Computed values

Q: What does LAK on r2SCAN geometries give for an In atom (bonded to 6 O; to 5 O without the defect; 2.85 Å from the defect) at interstitial H (charge +1; as a hydroxyl; nearest metals Zn at 2.3 Å, In at 2.7 Å, In at 2.7 Å, In at 2.8 Å and Zn at 3.0 Å) in amorphous InGaZnO4 (cooled at 3 K/ps) (remark: such values missed their lab check, which had only other elements; a learned potential made the glass)?
A: The QCC C_Q for In-115 is -191 MHz.